CoSi2(111) with an Si-Co-Si surface trilayer, originally bare, with an adsorbed N density of 12.8 atoms nm⁻², in-plane supercell area: 1.10 nm2 / r2SCAN+rVV10 (remark: a rebuilt layer, which a real surface needn't reach; from a provisional projection) / initial mean ICOHP of intact Si–Co backbonds, surface Si later bonded to 3 added N: -2.23 eV / avg. ICOHP (Si–Co back bonds, intact), after modification, surface Si bound to 3 added N: -2.74 eV